PBE0-1/3 predicts that BAl2N3 (Cc, no. 9) (+1% isotropic strain within the (100) plane) has a calculated minimum direct band gap of 5.974 eV. LDA predicts that Al2CdZnCl8 (P1, no. 1) (remark: doubtful: it includes the strain energy of another functional's geometry) has an alloy formation enthalpy from the P-1 parent compounds CdAlCl4 and ZnAlCl4 of -3.992 meV/atom. BLYP predicts that AlZnNi3Ca (P2/m, no. 10) has an electronic density of states near the Fermi level (within about 0.2 eV) of 0.558 states/eV per atom. HSE predicts that TaNi4Ga (F-43m) has an electronic density of states near the Fermi level (within about 0.2 eV) of 0.686 states/eV per atom.